Computed values

(101)-oriented alpha-cristobalite SiO2 with 4.9 Q3 Si-OH surface sites per nm², band of the C-C stretch of CH3 bonded to C (mixed with the rock of CH3 bonded to C; skeletal bend at C bonded to three C and O; the higher in wavenumber of 2 such; 2 modes per cell) at the reacting site after the step O-HfCl3* + tBuOH → O-HfCl2(OtBu)* + HCl (earlier: HfCl4 binds at O-H and loses Cl as HCl), 1.6 nm² cell / r²SCAN+rVV10 (remark: the product may have lower forms) / mean length of the stretching bonds 1.522 Å / Cartesian force constant between the bond's two atoms (along the bond) 17.7 eV/Å² / share of the named motion in the band 54 %
OH-covered monoclinic HfO2(-111) (2.3 terminal OH nm⁻², 2.3 bridging OH nm⁻²), band of the symmetric C-H stretch of CH3 bonded to C (one mode per cell) at the reacting site after the step O-H* + AlEt3 → O-AlEt2* + C2H6, 1.3 nm² cell / r²SCAN+rVV10 (remark: the product may have lower forms) / mean length of the stretching bonds 1.098 Å / Cartesian force constant between the bond's two atoms (along the bond) 28.1 eV/Å²
OH-terminated amorphous InGaZnO4 (6.9 OH nm⁻²), band of the symmetric C-H stretch of CH3 bonded to Al (2 modes per cell) at the reacting site after the step O-H* + AlMe3 → O-AlMe2* + CH4, 1.2 nm² cell / rev-vdW-DF2 (remark: one small patch, and a learned potential made the glass; the product may have lower forms) / mean length of the stretching bonds 1.106 Å
β-phase Si3N4 (0001) surface with areal densities of 6.0 NH2/nm² and 6.0 NH/nm², band of the free N-H stretch of hydrogen-bonded NH2 bonded to Hf and Si (one mode per cell) at the reacting site before the step N-HfCl(NH2)2* + NH3 → N-Hf(NH2)3* + HCl (earlier: HfCl4 binds at N-H and loses Cl as HCl, then NH3 replaces the grafted group's Cl with NH2, releasing HCl (twice)), 1.5 nm² cell / rev-vdW-DF2 / mean length of the stretching bonds 1.029 Å